{"compound": "GeNi2Sr", "space_group": "R-3m", "method": "r2SCAN, from the Fermi surface", "direction-averaged plasma frequency [eV]": 5.42}
{"compound": "HfN4Sc3", "space_group": "Pm-3m", "method": "r2SCAN, from the Fermi surface", "direction-averaged plasma frequency [eV]": 5.07}